## FeO6Sr2U (space group P21/c)
r2SCAN+U results
shear modulus: 46.3 GPa
Young's modulus: 123 GPa
Poisson ratio: 0.33
density: 6.68 g/cm³
hydrostatic bulk modulus: 117 GPa
universal anisotropy index: 0.20

## Zn3FeInO6 (space group R3m)
r2SCAN+U results
distance to the next valence band of its spin: 0.00 eV

## Br6GeKNp (space group P-31c)
r2SCAN+U results
volume: 37.1 Å³/atom

## LiPuS4Sb (space group Imma)
r2SCAN+rVV10 results
hole mass (along c): 0.40 m_e
hole mass (along b): 0.70 m_e
hole mass (along a): 1.7 m_e

## Al2HfPt (space group Cmcm)
r2SCAN results
electrons per atom (filled shells, Hf 5d): 3.0
band centre from the Fermi level (filled shells, Hf 5d): -2.82 eV
electrons per atom (filled shells, Pt 5d): 8.9
band centre from the Fermi level (filled shells, Pt 5d): -4.83 eV
electrons per atom (filled shells, Al 3p): 2.3
band centre from the Fermi level (filled shells, Al 3p): -4.01 eV

## MnNi2Pt (space group I-4m2)
r2SCAN results
mean Bader basin volume (Mn): 9.8 Å³
mean Bader basin volume (Ni): 11.1 Å³
mean Bader basin volume (Pt): 18.0 Å³

## F7Tl3U (space group Cm)
r2SCAN+U shifted to the HSE06 gap results
refractive index at 589 nm (nearly perpendicular to the bc plane): 1.73
refractive index at 589 nm (at 12° from b): 1.76
refractive index at 589 nm (at 12° from c): 1.78

## ErSi (space group Cmcm)
r2SCAN results
absorption of a small sphere in water (400 to 700 nm): 12 μm²/μm³
absorption of a small sphere in water (700 to 1350 nm): 7.4 μm²/μm³